DFT results

compound	space group	theory	maximum site-projected spin moment [Bohr magnetons]
Mn5HgTe6	P3m1	DFT (PBE)	4.362